The (010) surface of Cs2CdAsH [P21/m] (6.7 Å film) was studied in HSE06, where its theoretical VBM–CBM gap equals 1.2 eV.
The (100) surface of CdHg2Zn2Te5 [I-4m2] (6.7 Å film) was studied in PBEsol, where its theoretical VBM–CBM gap equals 1.0 eV.
Within HSE06, Cd₂Hg₂SSe₃ [P3m1] is found to have a theoretical VBM–CBM gap of 0.6 eV.
intermetallic MgCu₅ (100) [C2/m] (slab thickness = 3.9 Å) was studied in WC, where its theoretical VBM–CBM gap equals 0.0 eV.
Within HSE06, intermetallic Pt₆Ag₃AuCu₄ [P1] is found to have a theoretical VBM–CBM gap of 0.0 eV.
The (010) surface of Nb2Te3 [P21/m] (3.6 Å film) was studied in HSE06, where its theoretical VBM–CBM gap equals 0.4 eV.
A (001)-oriented surface of niobium tungsten boride (NbWB) [Cmcm] (slab thickness = 4.7 Å) was studied in HSE06, where its theoretical VBM–CBM gap equals 0.0 eV.
Mg₂Al₂Te₂Se₃ [C2/m] was studied in r2SCAN+D3(BJ), where its theoretical VBM–CBM gap equals 0.3 eV.
Within LDA, a film with its surfaces parallel to the (001) planes of rubidium sodium magnesium oxide (RbNaMgO₂) (about 9 Å thick, orientation given in the ordered crystal's axes, with cesium in place of the outermost rubidium) is found to have a theoretical VBM–CBM gap of 1.3 eV.
Within HSE03+SOC, CsAuTe [Pmma] is found to have a theoretical VBM–CBM gap of 1.6 eV.
In experiments on bulk Cr2N (P-31m), the band gap is 0 eV (metallic, no gap). hexagonal dichromium nitride (101̄0) (slab thickness = 12.3 Å) was studied in PBEsol, where its theoretical VBM–CBM gap equals 0.0 eV.
In experiments on MoO3 (Pnma), the optical gap is 3.05 eV (approximate). molybdenum trioxide-II was studied in HSE06, where its theoretical VBM–CBM gap equals 3.2 eV.